When the Hg5Se2Te3(100) surface (I-4m2) (4.5 Å film) is calculated with PBEsol, the electron affinity is 4.08 eV. We ran r2SCAN on the Ca2Nb2O7(110) surface (C2/m) (10.9 Å film) and found that its electron affinity is 2.50 eV. We ran WC on a Li atom occupying a Zn lattice site in O4TiZn2 (Fd-3m) (1 in 8) (remark: doubtful: the moment doesn't fit the electron count, so bands are partly filled on this k-mesh) and found that its net spin moment of the cell is 0.584 μB and its largest spin moment on one atom is 0.039 μB. When the AsCuOTh(100) surface (P4/nmm) (3.9 Å film) is calculated with HSE06, the ionization energy is 3.93 eV. We ran HSE06 on the AlIrRuZr(110) surface (F-43m) (4.4 Å film) and found that its calculated band gap is 0.00 eV. When La3Rh2In3 (P-62m) is calculated with PET-OMat-S (machine-learned potential), the formation energy is -0.65 eV/atom. When AlCo8Ga4Mn3 (Pm-3m) is calculated with HSEsol, the calculated band gap is 0.00 eV. When C5Hf4Zr (I4/mmm) is calculated with PET-OMat-S (machine-learned potential) (remark: without LO-TO splitting), the highest zone-center phonon frequency is 600 cm-1. When the (11-20) surface of NiGeO3 (R-3) (7.4 Å film) is calculated with HSE06, the mean distance to the nearest neighbour is 1.845 Å, the distance between the film's outermost nuclei is 6.990 Å and the shortest distance between two atoms is 1.720 Å. When a Mn atom occupying a Ti lattice site in GdFeO3-type LaO3Ti (1 in 8) is calculated with HSE06 (remark: doubtful: the cells may be in different spin or electronic states, so their differences needn't come from the stated change), the density of states within about 0.4 eV of the Fermi level is 0.012 states/eV per atom. When Zr4CuN2 (P21/m) is calculated with SOGGA, the density of states within about 0.4 eV of the Fermi level is 0.521 states/eV per atom. We ran r2SCAN on I4Ra (P-1) (remark: doubtful: it includes the strain energy of another functional's geometry) and found that its formation energy is -1.39 eV/atom.